Computed values

DFT-PBEsol run on K5H4Br (space group Immm) finished: ΔH_f = -0.52 eV/atom
PET-OMat-S (machine-learned potential) run on Al4NPSbAs (space group I-4) finished: ΔH_f = -0.53 eV/atom
DFT-HSE06 run on W3NbGeSi7 (space group P4mm) (remark: doubtful: it includes the strain energy of another functional's geometry) finished: ΔH_f = -0.36 eV/atom
DFT (LDA) run on chalcopyrite zinc silicon nitride finished: ΔH_f = -1.09 eV/atom
MS-PBEl run on TiTaMo2 (space group Pmmm) finished: ΔH_f = -0.06 eV/atom
r²SCAN+SOC run on Nb2Ga (space group P-62m) finished: ΔH_f = -0.27 eV/atom
PET-OMat-S (machine-learned potential) run on In2AlGaSe6 (space group P1) finished: ΔH_f = -0.62 eV/atom
DFT-HSE06 run on Cu2GaBSe4 (space group I-4) finished: ΔH_f = -0.43 eV/atom
MS-B86bl run on MnPd2Pt (space group P4/mmm) finished: ΔH_f = -0.40 eV/atom
PET-MAD-S 1.6 (machine-learned potential) run on YScCSe (space group P63mc) finished: ΔH_f = -1.40 eV/atom
DFT-HSE06 run on FeRh2In (space group P4/mmm) finished: ΔH_f = -0.61 eV/atom
PET-OMat-S (machine-learned potential) run on ZnAl2SnAs4 (space group I-42m) finished: ΔH_f = -0.33 eV/atom
DFT-PBEsol run on Ta2ZnAl (space group I4/mmm) finished: ΔH_f = -0.10 eV/atom
r²SCAN+D3(BJ)+SOC run on SrRuCdH6 (space group R3m) finished: ΔH_f = -0.37 eV/atom
DFT-r2SCAN run on HfZr2Se3Te3 (space group P31m) (remark: doubtful: it includes the strain energy of another functional's geometry) finished: ΔH_f = -1.30 eV/atom
rev-vdW-DF2 run on HgSn2ZnSe4 (space group C2/m) (remark: doubtful: it includes the strain energy of another functional's geometry) finished: ΔH_f = -0.35 eV/atom
PET-OMat-S (machine-learned potential) run on La2Ag2SiGa (space group P3m1) finished: ΔH_f = -0.50 eV/atom
r²SCAN+D4 run on CsCuI2 (space group P4/nmm) finished: ΔH_f = -1.08 eV/atom
SCAN run on KNaIn2IBr3 (space group Pm) (remark: doubtful: it includes the strain energy of another functional's geometry) finished: ΔH_f = -1.31 eV/atom
DFT-r2SCAN run on Ni3Pd3In2Sn4 (space group Imm2) finished: ΔH_f = -0.34 eV/atom
revTPSS run on Hf3Pt2Au (space group P4/mmm) (remark: doubtful: it includes the strain energy of another functional's geometry) finished: ΔH_f = -0.78 eV/atom
PBEsol+SOC run on TiAl2Si (space group I-4m2) finished: ΔH_f = -0.46 eV/atom
DFT-PBEsol run on ZnAl2SiP4 (space group I-42m) finished: ΔH_f = -0.44 eV/atom
DFT-r2SCAN run on CsRb2SbF6 (space group R3) finished: ΔH_f = -2.79 eV/atom
MS-PBEl run on InGa5Sb6 (space group R3) finished: ΔH_f = -0.12 eV/atom
DFT-PBEsol run on Co2CuSi2 (space group P4/mbm) finished: ΔH_f = -0.48 eV/atom
DFT-r2SCAN run on NaLiPd3O4 (space group Imm2) finished: ΔH_f = -1.02 eV/atom
DFT-HSE06 run on CsKMgSe2 (space group I-4m2) finished: ΔH_f = -1.06 eV/atom
DFT-HSE06 run on Ag3As (space group Pm-3m) finished: ΔH_f = 0.17 eV/atom
SCAN+rVV10 run on MgHgS2 (space group Pmc21) finished: ΔH_f = -0.94 eV/atom
rSCAN run on SiGe5 (space group Imm2) finished: ΔH_f = 0.01 eV/atom
DFT-PBEsol run on MgCu2O3 (space group Pmmn) finished: ΔH_f = -1.27 eV/atom